DFT results

- amorphous InGaZnO4 quenched at 3 K/ps, O atom (bonded to 3 In and 1 Ga; 2.80 Å from the defect) at an O vacancy holding one H (charge +1; as H on metal; the missing O was bonded to 3 In and 1 Zn; nearest metals Zn at 2.0 Å, In at 2.0 Å, In at 2.7 Å, In at 3.1 Å and Ga at 3.3 Å): r2SCAN meta-GGA (remark: such values missed their lab check; a learned potential made the glass) NQCC C_Q for ¹⁷O -3.90 MHz, electric field gradient asymmetry parameter 0.10
- α-cristobalite SiO2(101) with 4.9 Si-CH3 per nm², etch step (*O)3Si(CH3) + H2O(g) → (*O)2Si(CH3)(OH) + *OH (H2O breaking the Si-O back bond), supercell cross-section 1.63 nm²: HSE06-D3(BJ)//r2SCAN+rVV10 with a ωB97M-V cluster correction (remark: not checked against measurements) binding energy of the reactant to the surface (negative if bound) -0.33 eV, product energy relative to the separated reactants 1.10 eV
- an intermediate of the gas-phase ligand exchange GaF3 + AlH3 → GaHF2 + AlH2F, singlet, with both the old and the new bonds: ωB97X-D3(BJ) Al-F bond distance (bond that forms during the reaction) 1.78 Å, aluminum-fluorine bond order from Mayer analysis for the bond that the reaction forms 0.68
- interstitial O at the coincidence interface of tetragonal MoSi2(110) with Ta-terminated WC-type TaN(0001), one solute atom per 0.71 nm², matched at 4:9 surface cells, rotated by 0.1°, TaN strained by 2.8% and 2.5%: r2SCAN meta-GGA (remark: this method missed its lab check; an idealized interface, with no sites tried inside the TaN; the host has moments that may be an artifact; the conductor would break within itself first) free-surface minus interface segregation energy per solute atom (Rice-Wang, negative = embrittling), with the solute on the TaN fracture surface -2.61 eV, solute-induced change in the work of separation per unit area, with the solute left on the TaN fracture surface -0.59 J/m2